DFT results

Q: What does HSE06 give for Fe at an interstitial site in wurtzite gallium nitride (P63mc, #186) (charge +2, spin 2, about Cs symmetry, nucleus: Ga with 4 N at 1.93 to 1.99 Å, 3.91 Å from the atom with the most spin) (remark: the isotropic part lacks core polarization)?
A: The Fermi contact term for ⁶⁹Ga is 18.6 MHz and the anisotropic part (A∥ − a_iso)/2 of the ⁶⁹Ga hyperfine interaction is 1.69 MHz.

Q: What does r2SCAN on HSE06 geometries give for a Ga self-interstitial in beta-gallium(III) oxide (charge +2, spin 1/2, about Cs symmetry, nucleus: Ga with 4 O at 1.86 to 2.00 Å and 1 Ga at 2.49 Å, part of the defect, 2.49 Å from the atom with the most spin) (remark: this charge is never the stable one; the isotropic part lacks core polarization; in a test radical the isotropic part was over 25% off the all-electron value)?
A: The Fermi contact term for ⁶⁹Ga is 903 MHz and the anisotropic part (A∥ − a_iso)/2 of the ⁶⁹Ga hyperfine interaction is 43.5 MHz.